Simulation summary

Q: What does PET-OMat-S (machine-learned potential) give for Cu2MnTi6V6 (Fmmm, no. 69)?
A: The formation energy is -0.06 eV/atom.

Task: estimate the SevenNet-l3i5+D3(BJ) (machine-learned potential) result for AgCNS (P21/m, no. 11).
Answer: formation energy 0.23 eV/atom
Experiment gives AgCNS (C2/c) a formation enthalpy of 21.9 kcal/mol (calorimetry).